First-principles data

We ran LDA on SnGeSiO6 (P312, No. 149) and found that its calculated band gap E_g is 2.3 eV.
When the (010) surface of BaTeI (Immm) (9.7 Å film) is calculated with EV93, the calculated band gap E_g is 1.4 eV.
When a (100) film of SrPd2Si2 (about 8 Å thick, with Zn for the outermost Pd) is calculated with r²SCAN, the calculated band gap E_g is 0.0 eV.
When Li2SiF6 (P321, No. 150) is calculated with r²SCAN0, the calculated band gap E_g is 12.2 eV.